Computed values

a 3-atom Ti cluster on bare TiN(111), ending in Ti, lowest form found, unreacted with the surface / PBEsol (remark: the same calculation in r2SCAN+rVV10 missed its lab check; includes a change of the slab's own moment; the slab's magnetism may be an artefact) / cluster binding energy per atom vs. separated adatoms on the surface (positive = bound): 0.40 eV / adatom detachment energy (one atom, final state an isolated adatom): 0.75 eV / energy per metal atom referenced to the bulk phase of the metal: 0.47 eV / E_b = (E_slab + n E_atom − E_cluster/slab)/n: 5.35 eV
supported W_6 cluster on bare AlN(10-10), minimum-energy configuration found, non-reacted with the surface / r2SCAN+rVV10 (remark: this method missed its lab check; a larger cell may hold a lower, longer shape; the flat form isn't level) / cluster binding energy per atom vs. separated adatoms on the surface (positive = bound): 2.47 eV / adatom detachment energy (one atom, final state an isolated adatom): 3.43 eV / energy per metal atom referenced to the bulk phase of the metal: 2.60 eV / E_b = (E_slab + n E_atom − E_cluster/slab)/n: 5.75 eV / ΔE of fission into supported clusters of size 4 and 2: 3.77 eV / ΔE of fission into supported clusters of size 3 and 3: 3.64 eV
Co_5 cluster on α-cristobalite SiO2(101) with 4.9 Si-CH3 groups per nm², minimum-energy configuration found, non-reacted with the surface / PBEsol (remark: the same calculation in r2SCAN+rVV10 missed its lab check; may include a change of the surface itself; a lower flat form between the capping groups may have been missed; rests on an intact structure that is metastable against reacting with the surface; a cluster changed between flat and heaped in this method; the flat form isn't level) / cluster binding energy per atom vs. separated adatoms on the surface (positive = bound): 2.60 eV / adatom detachment energy (one atom, final state an isolated adatom): 3.40 eV / energy per metal atom referenced to the bulk phase of the metal: 2.76 eV / E_b = (E_slab + n E_atom − E_cluster/slab)/n: 3.06 eV / ΔE of fission into supported clusters of size 3 and 2: 3.80 eV
Ti_4 cluster on monolayer MoS2, minimum-energy configuration found, non-reacted with the surface / r2SCAN+rVV10 (remark: this method missed its lab check; rests on an intact structure that is metastable against reacting with the surface) / cluster binding energy per atom vs. separated adatoms on the surface (positive = bound): 1.04 eV / adatom detachment energy (one atom, final state an isolated adatom): 0.83 eV / energy per metal atom referenced to the bulk phase of the metal: 1.42 eV / E_b = (E_slab + n E_atom − E_cluster/slab)/n: 3.46 eV / ΔE of fission into supported clusters of size 2 and 2: 2.31 eV
a 4-atom Ru cluster on Cu(100), lowest form found, unreacted with the surface / PBEsol (remark: the same calculation in r2SCAN+rVV10 missed its lab check) / cluster binding energy per atom vs. separated adatoms on the surface (positive = bound): 1.50 eV / adatom detachment energy (one atom, final state an isolated adatom): 3.00 eV / energy per metal atom referenced to the bulk phase of the metal: 1.75 eV / E_b = (E_slab + n E_atom − E_cluster/slab)/n: 6.02 eV / ΔE of fission into supported clusters of size 2 and 2: 2.77 eV
Fe2 supported on H-capped Si(111), with a single H atom per top-layer Si atom, best structure found, including reacted configurations / PBEsol (remark: the same calculation in r2SCAN+rVV10 missed its lab check; it reacts with the surface, and a lower structure may well be missing) / cluster binding energy per atom vs. separated adatoms on the surface (positive = bound): 0.12 eV / energy per metal atom referenced to the bulk phase of the metal: 1.81 eV / E_b = (E_slab + n E_atom − E_cluster/slab)/n: 3.85 eV
a 4-atom Ta cluster on Al(111), lowest form found, unreacted with the surface / PBEsol (remark: the same calculation in r2SCAN+rVV10 missed its lab check; rests on an intact structure that is metastable against reacting with the surface) / cluster binding energy per atom vs. separated adatoms on the surface (positive = bound): 1.85 eV / adatom detachment energy (one atom, final state an isolated adatom): 2.03 eV / energy per metal atom referenced to the bulk phase of the metal: 1.99 eV / E_b = (E_slab + n E_atom − E_cluster/slab)/n: 6.94 eV
a 6-atom W cluster on Rh(111), lowest form found, unreacted with the surface / RPBE (remark: the same calculation in r2SCAN+rVV10 missed its lab check; a larger cell may hold a lower, longer shape) / cluster binding energy per atom vs. separated adatoms on the surface (positive = bound): 0.39 eV / energy per metal atom referenced to the bulk phase of the metal: 1.36 eV / E_b = (E_slab + n E_atom − E_cluster/slab)/n: 6.30 eV / ΔE of fission into supported clusters of size 4 and 2: 1.49 eV / ΔE of fission into supported clusters of size 3 and 3: 1.01 eV
adsorbed Nb cluster of size n = 3 on Ru(0001), minimum-energy configuration found, non-reacted with the surface / RPBE (remark: the same calculation in r2SCAN+rVV10 missed its lab check) / cluster binding energy per atom vs. separated adatoms on the surface (positive = bound): -0.07 eV / adatom detachment energy (one atom, final state an isolated adatom): -0.05 eV / energy per metal atom referenced to the bulk phase of the metal: 0.07 eV / E_b = (E_slab + n E_atom − E_cluster/slab)/n: 6.32 eV
adsorbed Au cluster of size n = 6 on Pt(111), minimum-energy configuration found, non-reacted with the surface / PBEsol (remark: the same calculation in r2SCAN+rVV10 missed its lab check; a larger cell may hold a lower, longer shape) / cluster binding energy per atom vs. separated adatoms on the surface (positive = bound): 0.34 eV / adatom detachment energy (one atom, final state an isolated adatom): 0.52 eV / energy per metal atom referenced to the bulk phase of the metal: 0.17 eV / E_b = (E_slab + n E_atom − E_cluster/slab)/n: 3.56 eV / ΔE of fission into supported clusters of size 4 and 2: 0.79 eV / ΔE of fission into supported clusters of size 3 and 3: 0.85 eV
supported Sb_4 cluster on bare GaN(10-10), minimum-energy configuration found, non-reacted with the surface / r2SCAN+rVV10 (remark: this method missed its lab check) / cluster binding energy per atom vs. separated adatoms on the surface (positive = bound): 0.94 eV / adatom detachment energy (one atom, final state an isolated adatom): 1.81 eV / E_b = (E_slab + n E_atom − E_cluster/slab)/n: 3.31 eV / ΔE of fission into supported clusters of size 2 and 2: 0.85 eV
Mo_6 on hydroxylated α-Al2O3(0001) (15.3 bridging OH nm⁻²), minimum-energy configuration found, non-reacted with the surface / PBEsol (remark: the same calculation in r2SCAN+rVV10 missed its lab check; rests on an intact structure that is metastable against reacting with the surface) / cluster binding energy per atom vs. separated adatoms on the surface (positive = bound): 3.79 eV / adatom detachment energy (one atom, final state an isolated adatom): 5.01 eV / energy per metal atom referenced to the bulk phase of the metal: 2.90 eV / E_b = (E_slab + n E_atom − E_cluster/slab)/n: 4.22 eV / ΔE of fission into supported clusters of size 4 and 2: 5.17 eV / ΔE of fission into supported clusters of size 3 and 3: 6.16 eV
Au_4 cluster on monolayer WSe2, minimum-energy configuration found, non-reacted with the surface / rev-vdW-DF2 (remark: the same calculation in r2SCAN+rVV10 missed its lab check) / cluster binding energy per atom vs. separated adatoms on the surface (positive = bound): 1.20 eV / adatom detachment energy (one atom, final state an isolated adatom): 1.96 eV / energy per metal atom referenced to the bulk phase of the metal: 1.31 eV / E_b = (E_slab + n E_atom − E_cluster/slab)/n: 2.06 eV / ΔE of fission into supported clusters of size 2 and 2: 1.09 eV
Mn_2 on clean Ge(100)-p(2×2) with buckled dimers, best structure found, including reacted configurations / HSE06+D3(BJ)//r2SCAN+rVV10 (remark: the same calculation in r2SCAN+rVV10 missed its lab check; an atom lies within the surface; it reacts with the surface, and a lower structure may well be missing; its magnetic state differs between methods) / cluster binding energy per atom vs. separated adatoms on the surface (positive = bound): -0.06 eV
3-atom Ir cluster on chlorinated monoclinic HfO2(-111), with 2.3 terminal Cl and 6.9 bridging Cl per nm², best structure found, including reacted configurations / rev-vdW-DF2 (remark: the same calculation in r2SCAN+rVV10 missed its lab check; an atom lies within the surface; it reacts with the surface, and a lower structure may well be missing) / cluster binding energy per atom vs. separated adatoms on the surface (positive = bound): 1.14 eV / energy per metal atom referenced to the bulk phase of the metal: 2.25 eV / E_b = (E_slab + n E_atom − E_cluster/slab)/n: 5.46 eV
supported Mo_4 cluster on bare TaC(100), minimum-energy configuration found, non-reacted with the surface / PBEsol (remark: the same calculation in r2SCAN+rVV10 missed its lab check) / cluster binding energy per atom vs. separated adatoms on the surface (positive = bound): 1.84 eV / adatom detachment energy (one atom, final state an isolated adatom): 3.21 eV / energy per metal atom referenced to the bulk phase of the metal: 1.30 eV / E_b = (E_slab + n E_atom − E_cluster/slab)/n: 5.82 eV / ΔE of fission into supported clusters of size 2 and 2: 2.79 eV